At the PET-OMat-S (machine-learned potential) level, CoAu2Cu (C2/m) shows a ΔH_f of 0.20 eV per atom.
At the DFT (PBEsol) level, Pb2ZrRuO6 (R3m) (on the lattice of Pb2ZrSnO6) shows a nearest-neighbor distance averaged over all atoms of 2.124 Å and an average nearest-neighbor distance at the 6-coordinate Ru site of 2.015 Å.
At the MACE-MPA-0 (machine-learned potential) level, ScTaO4 (scandium orthotantalate) (P-4m2) (remark: without LO-TO splitting) shows a highest-frequency Γ mode without LO–TO splitting of 647 cm^-1.
According to DFT (PBEsol), K5Cl4I (R-3m) has a mean atomic volume of 32.7 Å³/atom.
According to rev-vdW-DF2, SnGeSe2 (Pmc21) ([100] axis strained uniaxially by -2%) has a mean atomic volume of 25.2 Å³/atom.
As measured, VO2 (P21/c) has a density of 4.654 g/cm³. According to r2SCAN meta-GGA, VO2 (vanadium(IV) oxide) (Fd-3m) has a theoretical density of 4.082 g/cm³, a nearest-neighbor distance averaged over all atoms of 1.930 Å, a lattice parameter a of 8.142 Å and an average nearest-neighbor distance at the 6-coordinate V site of 1.930 Å.
At the PET-MAD-S 1.6 (machine-learned potential) level, WMoO6 (P4212) shows a lowest q = 0 optical phonon frequency ν_opt (minus sign if imaginary) of -221.7 cm^-1.
According to HSE06@PBE, Cs5RbBr6 (P-3m1) (on the lattice of Cs5RbCl6) has a calculated band-gap energy of 5.87 eV.
At the DFT (PBE) level, In3Ga3AlSb7 (R3m) ([0001] axis strained uniaxially by -1%) shows a lattice parameter a of 4.536 Å, a c-axis length of 76.90 Å, a theoretical density of 5.210 g/cm³, a nearest-neighbor distance averaged over all atoms of 2.722 Å, a d_min(Ga–first shell) of 2.676 Å and a longest Ga–X distance (X = first-shell neighbor) of 2.745 Å.
At the DFT (PBE) level, ScFeGe (P-62m) ((0001)-layered antiferromagnetic order) shows a theoretical density of 5.945 g/cm³ and a nearest-neighbor distance averaged over all atoms of 2.582 Å.
At the DFT-LDA level, CdPbSe2 (P4/mmm) shows a DOS within ~0.2 eV of E_F of 0.169 states/eV per atom, a polycrystalline shear modulus in the Voigt-Reuss-Hill approximation of 31.45 GPa, a Young's modulus (Voigt–Reuss–Hill average) of 81.18 GPa, an elastic modulus C11 of 105.5 GPa, an elastic modulus C12 of 62.01 GPa and an elastic modulus C13 of 26.00 GPa.
According to MEAM (force field), dhcp Pd (P63/mmc) (+1% biaxial strain in the (0001) plane) has a lowest q = 0 optical phonon frequency ν_opt (minus sign if imaginary) of 64.95 cm^-1.
At the PET-OMat-S (machine-learned potential) level, MnFeCo3Pd3 (Pmmm) (remark: without LO-TO splitting) shows a highest-frequency Γ mode without LO–TO splitting of 246 cm^-1.
At the vdW-DF-cx level, AlB2-type tantalum diboride (P6/mmm) (remark: without LO-TO splitting) shows a highest-frequency Γ mode without LO–TO splitting of 812 cm^-1.
At the AM05 level, W4Nb (R-3m) shows a DOS within ~0.2 eV of E_F of 0.388 states/eV per atom.
As measured, SrHfO3 (cubic perovskite, Pm-3m) has a band gap of 6.1 eV. At the HSE06@PBE level, SrHfO3 (strontium hafnium oxide) (P4/mbm) shows a calculated band-gap energy of 5.57 eV.